According to HSE, the mercury oxide HgO2 (space group Pa-3, #205) (at a pressure of 15 GPa) has a softest optical mode frequency at q = 0 (negative if unstable) of 26.45 cm^-1.
At the GGA-PBEsol level, the copper aluminum telluride CuAlTe2 (space group R3m, #160) (under uniaxial strain of +1.5% in the [1-100] direction) shows a softest optical mode frequency at q = 0 (negative if unstable) of 37.96 cm^-1.
According to r²SCAN, the rubidium lithium bromide RbLiBr2 (space group Immm, #71) (ε = +1.5% along [100], all other strain components zero) has a softest optical mode frequency at q = 0 (negative if unstable) of 26.82 cm^-1, a ⟨ε∞⟩ of 2.585 and a n∞ (orientational average) of 1.608.
At the r²SCAN level, Ruddlesden-Popper Ba2ZrO4 (space group I4/mmm) (-1.5% biaxial strain in the (001) plane) shows a softest optical mode frequency at q = 0 (negative if unstable) of 87.84 cm^-1, a ⟨ε∞⟩ of 4.169, a n∞ (orientational average) of 2.042 and an optical birefringence (extraordinary minus ordinary) of 0.019.
According to GGA-PBEsol, NbMoN (space group P4/nmm) (-1% biaxial strain in the (001) plane) has a softest optical mode frequency at q = 0 (negative if unstable) of 144.9 cm^-1.
According to SG4, intermetallic Ba4Pt (space group Pm-3m, #221) has a softest optical mode frequency at q = 0 (negative if unstable) of 41.93 cm^-1.
According to r2SCAN+D3(BJ)-ATM, BaCaOS (space group P63mc) has a softest optical mode frequency at q = 0 (negative if unstable) of 50.79 cm^-1, a ⟨ε∞⟩ of 3.687, a n∞ (orientational average) of 1.920 and an optical birefringence (extraordinary minus ordinary) of -0.009.
According to GGA-PBEsol, Hg2Zn2Se3Te (space group Pm, #6) (in the Cd2Zn2Se3Te lattice) has a softest optical mode frequency at q = 0 (negative if unstable) of 15.44 cm^-1.